Simulation summary

S1 Se5 Sn5 (space group C2/m, no. 12) / optB88-vdW (remark: doubtful: it includes the strain energy of another functional's geometry) / heat of formation: -0.46 eV per atom
Au5 Ru4 (space group I4/mmm, no. 139) / HSEsol / calculated electronic band gap: 0.00 eV
Cr1 Si1 Te3 (space group R3̄, no. 148), B-for-Si substitution (B_Si), substitution level 1/6 / rev-vdW-DF2 (remark: doubtful: the moment doesn't fit the electron count, so bands are partly filled on this k-mesh) / total magnetic moment per cell: 17.88 μ_B / largest local spin magnetic moment μ_spin: 3.019 μ_B
alpha-Ta2C (space group P-3m1), Ir substituting for Ta, 8.33% Ir / HSE06 / DOS within ~0.4 eV of EF: 0.258 states/eV per atom